DFT results

crystal	symmetry	case	functional	remark	result	experiment
zinc-blende MgSe	-	(110)-oriented surface, t_film = 8.4 Å	HSE06@PBE	-	ionization energy 7.0 eV	-
rhombohedral TiZnLa2O6	R-3, No. 148	Hf at the La position, substituted fraction x = 1/6	DFT (PBEsol)	-	total spin magnetic moment of the cell 1 μB; maximum local spin moment 0.425 μB	-
monoclinic Zn2Mg5O7	C2/m, No. 12	-	DFT (PBE)	-	lattice parameter a 10.01 Å; unit cell dimension b 3.025 Å; c-axis lattice parameter 9.064 Å	-
monoclinic SnGeSi	Cm, No. 8	(010)-oriented surface, H-capped slab of thickness 6.3 Å	DFT (PBEsol)	-	conduction band minimum below the vacuum level 3.3 eV	-
hexagonal diamond Si	P63/mmc	(10-10) surface, 6.7 Å film, hydrogen-capped	DFT (PBEsol)	-	conduction band minimum below the vacuum level 3.7 eV	-
monoclinic ZrO2	-	(001)-oriented surface, t_film = 5.2 Å	DFT-LDA	-	ionization energy 7.5 eV	-
wurtzite ZnO	P63mc, No. 186	(10-10)-oriented surface, t_film = 11.2 Å	DFT (PBEsol)	-	average distance from each atom to its closest neighbor 1.921 Å; slab thickness between the outermost nuclei 9.369 Å; smallest interatomic separation 1.847 Å	-
WNi	-	(110)-oriented slab, ca. 9 Å thick	DFT-LDA	-	E_vac − EF 4.7 eV	-
trigonal Al3In3SbP2As3	P31m, No. 157	-	DFT (PBE)	doubtful	mean electronic dielectric constant ε∞ 11.53; n_avg (long-wavelength limit, mean over directions) 3.396	-
rhombohedral BiSbSe3	R3m, No. 160	free-standing 2D crystal, thickness 1 layer	DFT-LDA	-	conduction band minimum below the vacuum level 5.0 eV	-
luzonite-type InGa3P4	P-43m	-	GFN1-xTB (tight binding)	-	G_VRH 35.15 GPa; E_Hill 90.74 GPa; energy of mixing ΔE_mix (reference states: InP and GaP, both in space group F-43m) -97.54 meV atom⁻¹; Poisson's ratio (Hill) 0.291; empirically estimated Vickers hardness 5.308 GPa; polycrystalline longitudinal elastic wave velocity vl 5.446 km s⁻¹	-
rhombohedral InTe	R3m, No. 160	free-standing 2D crystal, 2-layer	PBEsol+D3(BJ)	-	conduction band minimum below the vacuum level 4.1 eV	-
rhombohedral Al3NiCo	R3m, No. 160	Zn at the Ni position, 25% Zn-doped	DFT (PBEsol)	-	electronic density of states near the Fermi level (within about 0.4 eV) 0.727 states/eV per atom; spin polarisation in the vicinity of the Fermi level -25.56 %; maximum local spin moment 1.122 μB	-
beta-Ga2O3	C2/m, No. 12	(110)-oriented surface, t_film = 6.0 Å	HSE06@PBE	-	calculated electronic band gap 3.9 eV	bulk Ga2O3 (monoclinic, C2/m): band gap 4.9 eV
trigonal Ga3PAs2	P3m1, No. 156	(0001) biaxial strain ε = +0.5% (a {111} plane of the underlying cubic structure)	DFT (PBE)	-	lattice parameter a 4.025 Å; c-axis lattice parameter 9.782 Å	-
hexagonal Li3P	P63/mmc, No. 194	(11-20)-oriented surface, t_film = 10.6 Å	r2SCAN meta-GGA	doubtful: it includes the strain energy of another functional's geometry	surface energy per unit area 0.8 J m⁻²	-
trigonal Al3P2As	P3m1, No. 156	(11-20)-oriented surface, t_film = 3.9 Å	PBE+D3(BJ)	-	ionization energy 5.9 eV	-
rhombohedral LaAlO3	R-3c	(11-20) surface, 5.4 Å film	DFT (PBE)	-	average distance from each atom to its closest neighbor 1.957 Å; slab thickness between the outermost nuclei 4.637 Å; smallest interatomic separation 1.822 Å	-
monoclinic AlIn2PAs2	Cm, No. 8	(010)-oriented surface, t_film = 8.4 Å	r2SCAN meta-GGA	-	conduction band minimum below the vacuum level 3.8 eV	-
TiSiC2	P63mc	(11-20) surface, 8.1 Å film	PW91	-	ionization energy 4.0 eV	-
orthorhombic ordered Mg0.5Cd0.5Se0.25Te0.75	Amm2, No. 38	Bi at the Se position, substituted fraction x = 1/4	DFT-LDA	doubtful	total spin magnetic moment of the cell 0.296 μB; maximum local spin moment 0.127 μB	-
orthorhombic MoW2Si6	C222, No. 21	Nb at the Mo position, substituted fraction x = 1/4	DFT (PBE)	doubtful: it includes the strain energy of another functional's geometry	ΔE_sub -0.4 eV	-
layered hexagonal AlN	-	(11-20)-oriented surface, t_film = 6.6 Å	HSE06 hybrid DFT	-	ionization energy 5.6 eV	AlN (P63mc): ionisation energy 9.5 eV (air-exposed epitaxial film, unchanged after sputter and anneal, synchrotron ARUPS)
trigonal Al2InBP4	P3m1, No. 156	(11-20)-oriented surface, t_film = 5.6 Å	r2SCAN meta-GGA	-	average distance from each atom to its closest neighbor 2.208 Å; slab thickness between the outermost nuclei 4.670 Å; smallest interatomic separation 1.892 Å	-